Calculated properties

Ba3Sr2Pt2 (#12)
functional: DFT (r2SCAN)
main component Vzz of the EFG tensor at Sr: 3.73 ×10²¹ V/m²
EFG asymmetry parameter η at the Sr site: 0.41
magnitude of the Sr quadrupole coupling constant: 27.5 MHz
max. NQR freq. (Sr): 4.52 MHz

SrGa2Te2Se2 (Cccm)
functional: r²SCAN+rVV10
calculated direct band gap with SOC: 1.35 eV

MnCu6Zn5 (Immm)
functional: DFT (r2SCAN)
main component Vzz of the EFG tensor at Mn: 0.60 ×10²¹ V/m²
EFG asymmetry parameter η at the Mn site: 0.08
magnitude of the Mn quadrupole coupling constant: 4.76 MHz
max. NQR freq. (Mn): 1.43 MHz

Hf5MnSn2 (#140)
functional: DFT (r2SCAN)
Hf 5d PDOS at EF (states/eV/Hf atom): 0.69
Mn 3d PDOS at EF (states/eV/Mn atom): 0.49
Sn 5s PDOS at EF (states/eV/Sn atom): 0.012
Sn 5p PDOS at EF (states/eV/Sn atom): 0.12